HfSi$_{7}$C$_{8}$ [P3m1, No. 156]; DFT (PBEsol); ρ$_{calc}$ 4.437 g/cc; average nearest-neighbor distance ⟨d$_{NN}$⟩ 1.910 Å; lattice parameter a 3.129 Å; c lattice constant 20.79 Å; average distance from the Hf site to its 4 nearest neighbors 2.103 Å
NbLuO$_{4}$ [P2/c, No. 13], -0.75% (001) biaxial strain; MACE-MPA-0+D3(BJ) (machine-learned potential); total energy per atom referenced to zero strain 1.183 meV/atom; mean in-plane stress σ$_{∥}$ (positive = tensile) -2.191 GPa
Ru$_{2}$TaTi [P4/mmm, No. 123]; AM05; near-Fermi-level density of states (DOS, window half-width ≈ 0.2 eV) 0.770 states/eV per atom; mean Fermi velocity ⟨v$_{F}$⟩ 3.318 10⁵ m/s
Sn$_{8}$Pd$_{3}$Au$_{5}$ [P-3m1, No. 164], +1.5% (0001) biaxial strain; DFT (r2SCAN); strain along the (0001) plane normal -1.426 %
PtSnS$_{3}$Se [P3m1, No. 156], -2.4% (0001) biaxial strain; vdW-DF-C09; cell volume per atom 20.7 A^3/atom
benitoite (TiBaSi$_{3}$O$_{9}$), -1% (10-10) biaxial strain; r²SCANh; computed direct band gap 4.743 eV
AlMn$_{4}$ScO$_{7}$ [P6$_{3}$/mmc, No. 194]; PBE+U; total magnetic moment per atom 0.00 μB per atom
cubic HfPbO$_{3}$ [Pm-3m, No. 221]; DFT (PBEsol); VRH Poisson's ratio 0.281; isotropic aggregate V$_{P}$ 5.417 km/s; transverse sound velocity v$_{t}$ of the polycrystalline aggregate 2.988 km/s; Debye temperature from elastic constants 412.7 K
ordered Mg$_{0.5}$Zn$_{1.5}$CuO$_{3}$ [R3, No. 146], lattice parameters set to MgCd$_{2}$Zn$_{3}$O$_{6}$ values; DFT (PBE); near-Fermi-level density of states (DOS, window half-width ≈ 0.4 eV) 0.473 states/eV per atom; spin polarisation in the vicinity of the Fermi level -65.54 %; highest spin moment of any atom 0.586 μB
PbO, two-dimensional crystal, lattice parameters set to SnO values; DFT (LDA) (remark: doubtful: it relaxed to a cell whose proportions differ from the given one's by over 8%); ionization potential 5.28 eV
corundum-type In$_{2}$O$_{3}$ [R-3c, No. 167]; HSE06@PBE; computed bandgap 2.64 eV; vs experiment: band gap 3.0 eV (corundum type, approximate)
ordered Sn$_{0.5}$Ge$_{0.5}$ [Imm2, No. 44], +2.4% (100) biaxial strain; DFT (PBEsol); longest Ge–X distance (X = first-shell neighbor) 2.687 Å; strain along the (100) plane normal -1.937 %
Mo2SSe3 [P-3m1], +1.5% biaxial strain in the (0001) plane; DFT (LDA) (remark: doubtful); conduction-band effective mass 0.66 m0
SnMgO$_{2}$ [P2$_{1}$/m, No. 11], ε_[010] = +1%, uniaxial; DFT (PBEsol); longest Mg–X distance (X = first-shell neighbor) 2.015 Å; average strain perpendicular to the loading direction -0.206 %
TaYBa$_{2}$O$_{6}$ [Fm-3m, No. 225], under uniaxial strain of +2% in the [110] direction, other dimensions fixed; DFT (PBE); ε(0) 80.9; vs experiment: unstrained TaYBa2O6 (Fm-3m): static permittivity 37.3 (ceramic, microwave frequency)
Gd2Rh3Ga9 [Cmcm]; PBE+U; lattice parameter a 13.12 Å; b 7.624 Å; c lattice constant 9.585 Å
Cd4SSe2Te [C2/m]; PET-OMAD-S (machine-learned potential); Hill-averaged shear modulus G$_{H}$ 28.37 GPa; Young's modulus (Voigt–Reuss–Hill average) 73.58 GPa; VRH Poisson's ratio 0.297; isotropic aggregate V$_{P}$ 3.758 km/s; transverse sound velocity v$_{t}$ of the polycrystalline aggregate 2.019 km/s; Debye temperature from elastic constants 236.4 K
ordered In$_{0.5}$Al$_{0.5}$As$_{0.5}$Sb$_{0.5}$ [R3m, No. 160], ε_[0001] = -0.5%, uniaxial; PET-OMAD-S (machine-learned potential); cell volume per atom 28.5 A^3/atom
SrCsF$_{3}$ [R-3c, No. 167]; vdW-DF-cx; computed direct band gap 6.637 eV
ordered Cd$_{0.5}$Mg$_{0.5}$O [P3m1, No. 156]; rSCAN (remark: doubtful: it includes the strain energy of another functional's geometry); formation energy -1.96 eV per atom
Al$_{2}$GaSc$_{3}$N$_{6}$ [Amm2, No. 38], +2.4% (100) biaxial strain; PET-OMat-S+D3(BJ) (machine-learned potential); total energy per atom referenced to zero strain 14.27 meV/atom; mean in-plane stress σ$_{∥}$ (positive = tensile) 7.589 GPa
ordered Hf$_{0.25}$Ti$_{0.75}$O$_{2}$ [P3m1, No. 156]; DFT (PBE); computed direct band gap 3.406 eV
ordered Hf$_{0.5}$Zr$_{0.5}$O$_{2}$ [Pmmn, No. 59], +0.75% (001) biaxial strain; DFT (r2SCAN); cell volume per atom 11.3 A^3/atom
BiSbTe$_{3}$, two-dimensional crystal, in-plane ε$_{xx}$ = ε$_{yy}$ = +1.5%; DFT (r2SCAN) (remark: doubtful); CBM depth below vacuum 4.62 eV